First-principles data

compound	theory	remark	result
Sc<sub>3</sub>Si<sub>5</sub>/silicon(110), with segregated Zr	DFT-r2SCAN	-	interface energy per unit area 0.15 J m⁻²
trititanium aluminide (0001)/palladium(111)	r2SCAN+rVV10	-	interface separation energy 5.47 J m⁻²; minimum interfacial distance 2.32 Å; contact potential difference -0.98 eV
tristrontium silicate (100)/SrMg<sub>2</sub>As<sub>2</sub>(10-11)	r2SCAN+rVV10	-	interface separation energy 1.09 J m⁻²; minimum interfacial distance 1.96 Å; interfacial dipole shift -2.40 eV
zirconium digermanide/AlGaSb<sub>2</sub>(001)	r2SCAN with HSE06 band edges	this method failed a lab check: a barrier's change between two contacts on one III–V crystal; this method failed a lab check: a barrier's change between two nitrides or other such compounds on Si or Ge	n-type barrier height 0.42 eV; p-type barrier height 0.43 eV
junction between KTa<sub>0.25</sub>Nb<sub>0.75</sub>O<sub>3</sub> and calcium zirconate grown on SrTiO<sub>3</sub>(001)	a dielectric-dependent hybrid + SOC	this method failed a lab check: barrier for electrons	conduction band step from KTa<sub>0.25</sub>Nb<sub>0.75</sub>O<sub>3</sub> to CaZrO<sub>3</sub> 2.915 eV
P6/mmm TiB2(0001) on Cmce BaB2Se6(001)	r2SCAN+rVV10	-	minimum interfacial distance 2.40 Å; interfacial dipole shift 1.07 eV
aluminum(111)/Sr-terminated orthorhombic perovskite-structured strontium stannate (010)	r2SCAN+rVV10	this method failed its lab check	work of interfacial separation per unit area 1.05 J m⁻²; work of adhesion (lesser of the work of separation and twice the metal surface energy) 1.05 J m⁻²; contact angle 89 degrees
hexagonal yttrium disilicide (10-11)/erbium(0001)	r2SCAN+rVV10	-	interface separation energy 2.40 J m⁻²; minimum interfacial distance 2.81 Å; contact potential difference 0.72 eV
Aem2 Ta3S2(010) on C2/c Cu6Sn5(001)	r2SCAN+rVV10	-	interface separation energy 0.66 J m⁻²; minimum interfacial distance 2.23 Å; contact potential difference 0.47 eV
nickel disilicide/diamond(111)	r2SCAN with HSE06 band edges	this method failed its lab check	n-type barrier height 4.22 eV; p-type barrier height 1.08 eV
P63/mmc AuSn(10-10) on P21/c SrNb2O6(101)	r2SCAN+rVV10	this method failed a lab check: work of separation	interface separation energy 0.46 J m⁻²
titanium nitride (001)/wurtzite-structured aluminum nitride (10−10)	r2SCAN+rVV10 with HSE06 band edges	-	n-type barrier height 2.38 eV
AlInP<sub>2</sub>(112) [zincblende (110)] with a cadmium germanium arsenide (110) overlayer	r2SCAN+rVV10 with dielectric-dependent hybrid r2SCAN band edges	not checked against measurements	valence band step from AlInP<sub>2</sub> to CdGeAs<sub>2</sub> 0.74 eV; conduction band step from AlInP<sub>2</sub> to CdGeAs<sub>2</sub> -1.18 eV
WTeSe on ZrS2	r2SCAN+rVV10 with HSE06 band edges	this method failed a lab check: barrier for holes	valence band step from WTeSe to ZrS<sub>2</sub> -1.490 eV
Ru<sub>2</sub>Si/silicon(001), with segregated N	DFT-r2SCAN	-	interface energy per unit area -0.31 J m⁻²
monolayer molybdenum disulfide stacked on monolayer phosphorene	r2SCAN+rVV10	-	interlayer binding energy per unit area 19.10 meV Å⁻²; d<sub>int</sub> 3.397 Å; dipole-induced potential step at the interface 0.024 eV